Computed values

Calculations on a shorted thin-film capacitor of wurtzite-structured Al<sub>0.67</sub>Sc<sub>0.33</sub>N(0001) with Ta-terminated TaC(111) as top and bottom electrodes (t = 8 cation layers, cation-ordered alloy (minority species in zigzag chains), TaC (B1) strained to lattice-match the film, abrupt monodomain model, P directed toward this interface) with r²SCAN+rVV10 (remark: not checked against measurements) yield an areal density of Sc(film)–Ta(electrode) contacts of 10.9 per nm², a shortest contact distance between film Sc and electrode Ta atoms of 3.06 Å and an average Sc(film)–Ta(electrode) contact distance of 3.06 Å.